Calculated properties

## rhombohedral Ba2SrRu3O9 (space group R-3m, #166), pressurized to 1.5 GPa
OFR2 results
mean density of states in a window of roughly ±0.4 eV centred on EF: 0.602 states/eV per atom

## monoclinic CoFe2Se4 (space group C2/m, #12)
vdW-DF2 results
mean density of states in a window of roughly ±0.2 eV centred on EF: 0.866 states/eV per atom
spin polarization near the Fermi level: -33.42 %
largest on-site spin moment: 1.992 Bohr magnetons

## tetragonal Hf5Fe4Cu (space group P4/mmm, #123)
DFT (PBEsol) results
lattice constant a: 3.094 Å
c lattice constant: 15.86 Å
ρ_calc: 12.90 g/cm3
average nearest-neighbor distance ⟨dNN⟩: 2.690 Å

## trigonal In2ZrCl6 (space group P-3m1, #164), constrained to the In2TiCl6 lattice
r²SCAN+rVV10 results
calculated energy gap: 2.71 eV

## triclinic HgGa2Te2Se2 (space group P1, #1)
DFT (PBEsol) results
incompressibility: 33 GPa

## C6H2B2Cl2S4 (space group P-1)
TASK results
calculated energy gap: 3.88 eV

## tetragonal NaAu3ZrTe4 (space group P-42m, #111)
DFT (PBEsol) results
remark: without LO-TO splitting
highest Γ-point phonon frequency: 233 cm^-1

## cubic FeCo2Pb (space group Fm-3m, #225)
SevenNet-0 (machine-learned potential) results
min. optical phonon freq. at Γ (imag. as negative): 138.8 cm^-1